Computed values

amorphous oxide with a metal composition of In:Ga:Zn = 2:1:3, O atom (bonded to 1 In, 1 Ga and 2 Zn; 3.07 Å from the defect) at an O vacancy (charge +2; the missing O was bonded to 2 In and 1 Zn; nearest metals In at 2.3 Å, In at 2.5 Å, Zn at 2.8 Å, Ga at 2.9 Å and Ga at 3.0 Å) by LAK on r2SCAN geometries (remark: such values missed their lab check; a learned potential made the glass) → ¹⁷O quadrupole coupling constant (C_Q) 3.18 MHz
quartz (SiO2) in P3_221, defect pair of an Al-for-Si substitution and a Ga-for-Si substitution, most stable geometry for each charge state by DD-r2SCAN (remark: the pair may not be bound; not checked against measurements) → (-/2-) double acceptor level above the valence band 5.30 eV, pressure coefficient of ε(-1/-2) − EV -17 meV/GPa, pressure coefficient of EC − ε(-1/-2) 146 meV/GPa